{"compound": "YZrCo2", "space_group": "P4/mmm", "method": "r2SCAN", "energy of formation [eV/atom]": -0.27}
{"compound": "Mg4CdSnS6", "space_group": "P2/m, no. 10", "method": "MS-PBEl", "remark": "doubtful: it includes the strain energy of another functional's geometry", "energy of formation [eV/atom]": -1.06}
{"compound": "MnFePd2Ni4", "space_group": "P4/mmm, no. 123", "method": "PBEsol", "energy of formation [eV/atom]": -0.08}
{"compound": "Ge2Al2S5", "space_group": "P-3m1, no. 164", "method": "rev-vdW-DF2", "energy of formation [eV/atom]": -0.78}